Simulation summary

monoclinic HfO2 (space group P21/c), interstitial Ir, net spin 1 μB at charge 0 and 0 μB at charge -1, in a metastable form at charge -1
functional: DD-r2SCAN
remark: one charge is never the lowest (negative U); the host also self-traps holes; such values missed their lab check
vertical luminescence energy for valence-band hole capture, initial defect charge -1: 3.16 eV
vertical photoionisation energy for hole release from charge state 0: 5.96 eV